[r2SCAN+rVV10] H-terminated Si0.5Ge0.5(100)-(2×1) with one H per dimer atom, etch step (*Ge)(*Si)(*SiH)GeH + HF(g) → (*Si)(*SiH)GeHF + *GeH (HF breaking the Ge-Ge back bond), at the reacting Ge, whose initial neighbours H, Si, Si and Ge sit at 1.54, 2.40, 2.46 and 2.44 Å, with cleavage of the 2.44 Å bond, lateral cell area 1.22 nm² (remark: one random arrangement of the alloy): Ge-F distance at the transition state (a bond that the reaction forms) = 2.05 Å, Ge-H distance at the transition state (a bond that the reaction forms) = 1.85 Å, F-H distance at the transition state (a bond that the reaction breaks) = 1.11 Å, Ge-Ge distance at the transition state (a bond that the reaction breaks) = 3.13 Å, lower bound on the transition state's imaginary frequency = 491 cm-1
[r2SCAN+rVV10] Ge(111), with one H on each top Ge atom, etch step (*Ge)GeHF2 + HF(g) + H2O(g) → *GeH + GeHF3(g) + H2O(g) (HF breaking the last Ge-Ge back bond, with H2O as the proton's relay), 1.25 nm² cell: Ge-F distance at the transition state (a bond that the reaction forms) = 1.81 Å, O-H distance at the transition state (a bond that the reaction forms) = 0.98 Å, Ge-H distance at the transition state (a bond that the reaction forms) = 1.82 Å, F-H distance at the transition state (a bond that the reaction breaks) = 3.31 Å, O-H distance at the transition state (a bond that the reaction breaks) = 1.36 Å, Ge-Ge distance at the transition state (a bond that the reaction breaks) = 2.65 Å